crystal, space group, functional, formation enthalpy [eV per atom]
monoclinic BiCu2RuO6, #15, r2SCAN+U, -1.0